The reaction phenol → OPh* + H* (by O-H scission, opening one of the surface's Si-O bonds) on SiOCH model surface of methylated a-SiO₂ (2.8 Si-CH₃/nm², 1.4 OH/nm²) (1.45 nm² cell) was studied in ωB97M-V//r2SCAN+rVV10 with a CCSD(T) cluster correction (remark: r2SCAN+rVV10 missed its lab check on barriers; one patch of a glass that a learned potential made; the slab may have a lower form), where its ETS relative to the separated reactants equals 0.39 eV.